Computed values

## Cs₄MgAl₆F₂₄ (space group R-3m, No. 166)
HSE06 results
calculated band gap: 9.00 eV

## YMgAlGeO₆ (space group C2, No. 5)
HSE06 results
calculated band gap: 5.41 eV

## BeSiAs2 (space group P-4m2)
an optimally tuned hybrid with spin-orbit coupling results
calculated band gap: 1.36 eV

## LiCuO₂ (space group P2₁/m, No. 11)
r2SCAN+U+rVV10 results
calculated band gap: 0.92 eV